DFT results

We ran PBEsol ΔSCF on r2SCAN+rVV10 geometries on a C atom (in C4H10AlO; bonded to 3 H and C; one of 2 alike) of the adsorbed product of the step AlMe2(OiPr) → AlMe(OiPr)* + Me* on bare wurtzite ZnO(10-10) (coverage 0.75 per nm²) (remark: not checked against measurements; the product may have lower forms) and found that its core-level C 1s binding-energy shift (relative to C bonded to 3 H and C in gaseous AlMe2(OiPr)) is -0.57 eV.